Formula	Symmetry	Functional	Result
FeCoP₂O₇	#1	r2SCAN+U	TCW -4.7 K
Zn₂CdNaF₇	#74	r2SCAN shifted to the HSE06 gap	E_onset (direct absorption, α = 1/μm) 6.57 eV; computed absorption edge offset above Eg 1.47 eV; E_onset (direct absorption, α = 10/μm) 7.28 eV; direct absorption coefficient at 589 nm 0.00 per μm; theoretical maximum power conversion efficiency of a 0.5 μm thick solar cell from direct absorption 0.0 %
Gd2(CO3)3	I213	DFT-r2SCAN	spin splitting between the valence band edges 0.01 eV; conduction band edge splitting ΔEc between spin channels 1.39 eV
HgPdBr6	C2/m	r2SCAN+rVV10	mean atomic volume 27.9 Å3/atom